First-principles data

[r²SCAN+D3(BJ)+SOC] RbCsY2Se4 (space group P-6m2): electron effective mass = 0.52 m_e